DFT (LDA) gives Pb-doped tetragonal (P42/nmc) Hf0.5Zr0.5O2 with Pb on 9.38% of cation sites and compensating vacancies on 4.69% of O sites (fully relaxed Zr15Hf14Pb3O61 supercell, one special quasi-random structure) (remark: not checked against measurements; the tetragonal cell is distorted, and is tetragonal only on average) a shortest edge of the pseudocubic cell of 5.060 Å, a middle edge of the pseudocubic cell of 5.096 Å and a longest edge of the pseudocubic cell of 5.143 Å.
DFT-r2SCAN predicts that polar orthorhombic (Pca21) ZrO2 with Ba on 3.12% of the cation sites and compensating vacancies on 1.56% of the O sites (clamped to the polar phase's (111) plane at +2% biaxial strain, in its own lowest orientation, one quasi-random Zr31BaO63 cell) (remark: not checked against measurements) has a shortest edge of the pseudocubic cell of 5.117 Å, a middle edge of the pseudocubic cell of 5.155 Å and a longest edge of the pseudocubic cell of 5.356 Å.
r²SCAN+rVV10 predicts that tetragonal (P42/nmc) ZrO2 with Mg on 3.12% of the cation sites and Mo on 3.12% of the cation sites (stress-free, one quasi-random Zr30MgMoO64 cell) (remark: not checked against measurements) has a shortest edge of the pseudocubic cell of 5.080 Å, a middle edge of the pseudocubic cell of 5.082 Å and a longest edge of the pseudocubic cell of 5.198 Å.
r²SCAN+rVV10 predicts that La-doped monoclinic ZrO2 (P21/c) with 6.25% of cation sites doped, charge-compensating O vacancies on 1.56% of O sites and uncompensated O vacancies on a further 1.56% (fully relaxed Zr30La2O62 supercell, one special quasi-random structure) (remark: not checked against measurements) has a shortest edge of the pseudocubic cell of 5.139 Å, a middle edge of the pseudocubic cell of 5.260 Å and a longest edge of the pseudocubic cell of 5.303 Å.
DFT (LDA) predicts that Pbca Hf0.5Zr0.5O2 doped with 6.25% Al on the cation sublattice, with 1.56% charge-compensating plus 3.12% uncompensated vacancies on the O sublattice (fully relaxed Hf15Zr15Al2O61 supercell, one special quasi-random structure) (remark: not checked against measurements) has a shortest edge of the pseudocubic cell of 4.954 Å, a middle edge of the pseudocubic cell of 4.990 Å and a longest edge of the pseudocubic cell of 5.150 Å.
r²SCAN+rVV10 predicts that t-phase Hf0.5Zr0.5O2 (space group P42/nmc) with 12.5 cation% La and 12.5 cation% Ta (fully relaxed Hf12Zr12La4Ta4O64 supercell, one special quasi-random structure) (remark: not checked against measurements; the tetragonal cell is distorted, and is tetragonal only on average; the atoms moved further after the cell was relaxed, which leaves some stress) has a shortest edge of the pseudocubic cell of 5.148 Å, a middle edge of the pseudocubic cell of 5.159 Å and a longest edge of the pseudocubic cell of 5.228 Å.
DFT-HSE06 gives tetragonal (P42/nmc) Hf0.25Zr0.75O2 with Ce on 3.12% of the cation sites (stress-free, one quasi-random Zr24Hf7CeO64 cell) (remark: not checked against measurements) a shortest edge of the pseudocubic cell of 5.081 Å, a middle edge of the pseudocubic cell of 5.082 Å and a longest edge of the pseudocubic cell of 5.207 Å.
DFT-PBEsol predicts that non-polar orthorhombic (Pbcn) HfO2 with Y on 6.25% of the cation sites and compensating vacancies on 1.56% of the O sites, with the dopants filling adjacent cation planes in turn, normal to the polar phase's b axis (Hf30Y2O63 cell at its equilibrium lattice parameters) has a shortest edge of the pseudocubic cell of 4.940 Å, a middle edge of the pseudocubic cell of 5.215 Å and a longest edge of the pseudocubic cell of 5.712 Å.